Computed values

Formula & Case & Functional & Remark & Result \\
\hline
a shorted capacitor of polar (Pca21) Hf0.5Zr0.5O2 (001) between N-ended TiN(111) electrodes & 8 cation planes thick, ordered alloy, rock-salt TiN strained to fit the film, abrupt single-domain model, polarization counted from cubic fluorite, with 1/2 O removed for each outermost cation at its top interface & r²SCAN+rVV10 & not checked against measurements; an electrode reconstructed & interface-averaged electron Schottky barrier in the up-polarized state minus that in the down-polarized state -0.79 eV; areal energy difference ΔE/A (polarised up minus polarised down) 0.14 J/m²; top-electrode voltage needed to cancel the built-in energy bias between the two polarities, to first order -0.10 V \\
Rh(111)/Pca2_1-Hf$_{0.5}$Zr$_{0.5}$O$_{2}$(111)/Rh(111) junction in short circuit & 6 cation planes thick, ordered alloy, fcc Rh strained to fit the film, abrupt single-domain model, polarization counted from cubic fluorite, with 1/2 O added for each outermost cation at its top interface & LDA on r²SCAN+rVV10 geometries & not checked against measurements & interface-averaged electron Schottky barrier in the up-polarized state minus that in the down-polarized state 0.08 eV; areal energy difference ΔE/A (polarised up minus polarised down) -0.46 J/m² \\
a shorted capacitor of wurtzite Al0.67Sc0.33N (0001) between Pt(111) electrodes & 8 cation planes thick, ordered alloy with zigzag chains of the rarer cation, fcc Pt strained to fit the film, single domain, with In in place of all the outermost cations at its top interface & r²SCAN+rVV10 & not checked against measurements; a band edge is near the Fermi level in r2SCAN+rVV10, so carriers may spill into the film; an interface reacted & interface-averaged electron Schottky barrier in the up-polarized state minus that in the down-polarized state 0.40 eV \\